According to DFT (PBE), ordered Na0.25Li0.75H in Pm-3m (remark: doubtful: it includes the strain energy of another functional's geometry) has an energy of mixing from LiH and NaH in the Fm-3m structure of 58.91 meV/atom.